DFT results

bare NiAl(110), surface Al atom (bonded to 6 Ni and 2 Al, and to O of the adsorbate; 0.2 Å above the adsorbate-free surface's top heavy atom) beside intact adsorbed iPrOH, coverage 1.08 per nm²; r²SCAN+rVV10; minimum Al–Ni bond length 2.50 angstrom; distance from Al to its farthest bonded Ni neighbor 2.66 angstrom; minimum bond distance r_min(Al–Al) 2.87 angstrom; length of the longest aluminum–aluminum bond 2.89 angstrom; Al–O(ads) bond length 1.98 angstrom